| compound | space group | case | theory | remark | result |
|---|---|---|---|---|---|
| AuCu3-type YIn3 (1 1 1) surface | - | 10.5 Å film | r²SCAN+rVV10 | doubtful | density of states within about 0.2 eV of the Fermi level 0.431 states/eV per atom |
| molybdenum (Mo) | - | (0 0 1) slab, 9.4 Å film | GGA-PBE | - | density of states within about 0.2 eV of the Fermi level 0.954 states/eV per atom |
| rocksalt yttrium antimonide (0 0 1) surface | - | 9.2 Å film | GGA-PBEsol | - | density of states within about 0.2 eV of the Fermi level 0.145 states/eV per atom |
| RuRhAl2 (1 1 0) surface | P4/mmm | 8.4 Å film | GGA-PBEsol | - | density of states within about 0.2 eV of the Fermi level 0.638 states/eV per atom |
| CrCo2 (1 1 0) surface | I4/mmm | 10.4 Å film | GGA-PBEsol | doubtful | density of states within about 0.2 eV of the Fermi level 1.761 states/eV per atom |
| FeCoSeTe | Pmm2 | nanosheet, 1 layer | LDA | - | density of states within about 0.2 eV of the Fermi level 0.483 states/eV per atom |
| rocksalt zirconium carbide | Fm-3m | - | GGA-PBEsol | - | density of states within about 0.2 eV of the Fermi level 0.153 states/eV per atom; mean Fermi velocity 5.603 10⁵ m/s |
| AlFe2Si (1 1 0) surface | Fm-3m | 7.9 Å film | GGA-PBE | doubtful | density of states within about 0.2 eV of the Fermi level 1.216 states/eV per atom |